Calculated properties

Rb2CoCrSe4 in Fddd
functional: r²SCAN+rVV10
average volume per atom: 29 Å^3/atom

Co6ScSi4 in P-6m2
functional: DFT (r2SCAN)
average volume per atom: 12 Å^3/atom

Y2Nb2Ge2C in I4/mmm
functional: DFT (r2SCAN)
ratio of absorption cross-section to particle volume for a small sphere suspended in water at wavelengths of 400 to 700 nm: 15 μm²/μm³
ratio of absorption cross-section to particle volume for a small sphere suspended in water at wavelengths of 700 to 1350 nm: 5.6 μm²/μm³

C12H9BrCl2N2O4 in P-1
functional: r²SCAN+rVV10
Vzz(Br): 82.1 ×10²¹ V/m²
Br-site field-gradient asymmetry parameter: 0.15
modulus of the bromine nuclear quadrupole coupling e²Qq/h: 613 MHz
max. NQR freq. (Br): 308 MHz